Calculations on triclinic InGaAl₅Sb₆As in #1 with r2SCAN yield a density ρ of 4.60 g/cm³, an E_hull (compound itself excluded from the hull) of 17 meV atom⁻¹ and an energy of cohesion of 3.25 eV per atom.

With r2SCAN, we obtain for cubic Zr₂CuZn in #225 a density ρ of 7.22 g/cm³, an E_hull (compound itself excluded from the hull) of 58 meV atom⁻¹, an energy of cohesion of 4.37 eV per atom and a density of states at the Fermi energy of 0.91 per eV per atom.

With r2SCAN+rVV10, we obtain for AgGe2Br5 in C2/m a density ρ of 4.74 g/cm³, an E_hull (compound itself excluded from the hull) of 17 meV atom⁻¹ and an energy of cohesion of 2.83 eV per atom.

With r2SCAN, we obtain for NaPd3TlPb4 in P6/mmm a density ρ of 10.03 g/cm³, an energy of cohesion of 3.18 eV per atom and a density of states at the Fermi energy of 0.377 per eV per atom.

Calculations on orthorhombic Zr₃CuO in #63 with r2SCAN yield a density ρ of 7.14 g/cm³, an E_hull (compound itself excluded from the hull) of 8 meV atom⁻¹, an energy of cohesion of 6.04 eV per atom and a density of states at the Fermi energy of 0.74 per eV per atom.

Calculations on cubic Sc₄O₃ in #221 with r2SCAN yield a density ρ of 4.25 g/cm³, an E_hull (compound itself excluded from the hull) of 98 meV atom⁻¹, an energy of cohesion of 6.18 eV per atom and a density of states at the Fermi energy of 0.60 per eV per atom.

With r2SCAN, we obtain for monoclinic NiTh₂Te₆ in #6 a density ρ of 7.65 g/cm³, an E_hull (compound itself excluded from the hull) of 71 meV atom⁻¹, an energy of cohesion of 4.32 eV per atom and a density of states at the Fermi energy of 0.24 per eV per atom.

Calculations on orthorhombic gallium antimonate in #65 with r2SCAN yield a density ρ of 6.53 g/cm³, an E_hull (compound itself excluded from the hull) of -100 meV atom⁻¹ and an energy of cohesion of 4.54 eV per atom. In experiments on GaSbO4 (tetragonal, P42/mnm), the density is 6.57 g/cm³ (powder, from lattice parameters, X-ray density).

With r2SCAN+rVV10, we obtain for orthorhombic Li₃Mg₂CdBi₃ in #44 a density ρ of 5.77 g/cm³, an E_hull (compound itself excluded from the hull) of 2 meV atom⁻¹ and an energy of cohesion of 2.40 eV per atom.

With vdW-DF-cx, we obtain for trigonal Cu₃Pd₂Au₄Te₁₂ in #162 a density ρ of 9.25 g/cm³, an E_hull (compound itself excluded from the hull) of 69 meV atom⁻¹ and a density of states at the Fermi energy of 0.48 per eV per atom.

Calculations on rhombohedral Hf₂Zr₂CN₃ in #166 with r2SCAN yield a density ρ of 10.18 g/cm³, an E_hull (compound itself excluded from the hull) of 49 meV atom⁻¹, an energy of cohesion of 7.47 eV per atom and a density of states at the Fermi energy of 0.29 per eV per atom.

With r2SCAN, we obtain for hexagonal Sc₃Si₅ in #189 a density ρ of 3.42 g/cm³, an E_hull (compound itself excluded from the hull) of 26 meV atom⁻¹, an energy of cohesion of 5.05 eV per atom and a density of states at the Fermi energy of 0.40 per eV per atom.

Calculations on rhombohedral K₂Sb in #166 (without spin polarization) with r2SCAN yield a density ρ of 2.73 g/cm³ and an energy of cohesion of 1.97 eV per atom.

Calculations on CuAuSiTe3 in Cm with r2SCAN yield a density ρ of 6.70 g/cm³, an E_hull (compound itself excluded from the hull) of 75 meV atom⁻¹ and an energy of cohesion of 3.18 eV per atom.

Calculations on orthorhombic YNb₂N₄ in #63 with r2SCAN yield a density ρ of 6.70 g/cm³, an E_hull (compound itself excluded from the hull) of -86 meV atom⁻¹, an energy of cohesion of 6.62 eV per atom and a density of states at the Fermi energy of 0.17 per eV per atom.

With PBEsol, we obtain for zirconium sulfocarbide MAX phase in #194 a density ρ of 6.26 g/cm³, an E_hull (compound itself excluded from the hull) of -60 meV atom⁻¹ and a density of states at the Fermi energy of 0.17 per eV per atom. In experiments on it, the density is 6.2 g/cm³ (theoretical density from lattice parameters).

With r2SCAN, we obtain for tetragonal BaMo₄N₅ in #123 a density ρ of 7.30 g/cm³, an E_hull (compound itself excluded from the hull) of 157 meV atom⁻¹, an energy of cohesion of 5.38 eV per atom and a density of states at the Fermi energy of 0.31 per eV per atom.

With r2SCAN, we obtain for La3Sc(BO3)4 in P-1 a density ρ of 4.66 g/cm³ and an energy of cohesion of 7.02 eV per atom.

With r2SCAN, we obtain for LaB2N3 in P21 a density ρ of 4.54 g/cm³, an E_hull (compound itself excluded from the hull) of 71 meV atom⁻¹ and an energy of cohesion of 6.55 eV per atom.

Calculations on Th4C3Sb in R-3m with r2SCAN yield a density ρ of 10.14 g/cm³, an E_hull (compound itself excluded from the hull) of 23 meV atom⁻¹, an energy of cohesion of 6.71 eV per atom and a density of states at the Fermi energy of 0.31 per eV per atom.

Calculations on tetragonal Li₂CuSi₂ in #141 with PBEsol yield a density ρ of 3.28 g/cm³, an E_hull (compound itself excluded from the hull) of -4 meV atom⁻¹ and a density of states at the Fermi energy of 0.22 per eV per atom.

Calculations on orthorhombic HgZnTe₂ in #33 with r2SCAN yield a density ρ of 6.81 g/cm³, an E_hull (compound itself excluded from the hull) of 10 meV atom⁻¹ and an energy of cohesion of 1.99 eV per atom.

Calculations on monoclinic Nd₄Cd₁₅S₂₁ in #8 with r2SCAN yield a density ρ of 4.63 g/cm³ and an E_hull (compound itself excluded from the hull) of 29 meV atom⁻¹.

With r2SCAN, we obtain for orthorhombic LaTiCrB₆ in #44 a density ρ of 5.47 g/cm³, an E_hull (compound itself excluded from the hull) of 104 meV atom⁻¹, an energy of cohesion of 6.08 eV per atom and a density of states at the Fermi energy of 0.26 per eV per atom.